DFT results

Within HSEsol, V2Pt3(110) surface (space group I4/mmm, No. 139) (thickness t = 7.6 Å) is found to have a vacuum work function of 5.02 eV.
Ag substituting for Ir in BaIrNiCu (space group R3m) (1 in 8) was studied in MACE-MPA-0 (machine-learned potential), where its ΔE_sub equals 0.39 eV.